Computed values

Compound & Case & Functional & Remark & Result \\
\hline
otherwise Cl-covered Si(001)-2×1 & reaction H2O(g) → OH* + H* (dissociative adsorption) at the two atoms of one dimer (bare Si and bare Si), 2.36 nm² cell & transition-state theory on r²SCAN+rVV10 & this method missed its lab check on barriers & lg(k/s⁻¹) for passage over the barrier from the adsorbed state at 400 °C 10.8; lg(k/s⁻¹) for passage over the barrier from the adsorbed state at 600 °C 11.3; lg(k/s⁻¹) for passage over the barrier from the adsorbed state at 800 °C 11.6; lg(k/s⁻¹) for passage over the barrier from the adsorbed state at 1000 °C 11.8 \\
Si0.5Ge0.5(100)-(2×1), with one H on each dimer atom & etch step (*Si)2GeF2 + HF(g) + H2O(g) → (*Si)GeF3 + *SiH + H2O(g) (HF breaking the Ge-Si back bond, with H2O as the proton's relay; once the site has reacted with 1 HF), at a site where one Ge atom starts bonded to F at 1.74, F at 1.76, Si at 2.39, Si at 2.39 Å, 1.22 nm² cell & transition-state theory on r²SCAN+rVV10 & this method missed its lab check on barriers; a lower path may exist; one random arrangement of the alloy & lg(k/s⁻¹) at 25 °C, reactant already adsorbed -16.7; lg(k/s⁻¹) at 250 °C, reactant already adsorbed -4.4; lg(k/s⁻¹) at 600 °C, reactant already adsorbed 2.1 \\